First-principles data

With r²SCAN+rVV10, we obtain for monoclinic CoC5H5O4NS·3H2O (11-1) [No. 4] (remark: may be polar) a surface energy σ of 0.34 J m-2.